Calculated properties

inverse spinel NiAl2O4 in Imma, No. 74 (ion: Cu, by: interstitial, directions: 1) was studied in a learned potential (on structures that it relaxed and DFT didn't), where its MLIP migration barrier of interstitial Cu along the lowest-energy path equals 0.944 eV. Within a learned potential (on structures that it relaxed and DFT didn't), Sc3VO6 in R-3, No. 148 (ion: Cu, by: interstitial, directions: 1) is found to have a MLIP migration barrier of interstitial Cu along the lowest-energy path of 1.23 eV. V3Si2O8 in Cmce, No. 64 (ion: Cu, by: interstitial, directions: 1) was studied in a learned potential (on structures that it relaxed and DFT didn't), where its MLIP migration barrier of interstitial Cu along the lowest-energy path equals 0.996 eV. Ca4Ta6O19 in I23, No. 197 (ion: Cu, by: interstitial, directions: 1) was studied in a learned potential (on structures that it relaxed and DFT didn't), where its MLIP migration barrier of interstitial Cu along the lowest-energy path equals 1.053 eV.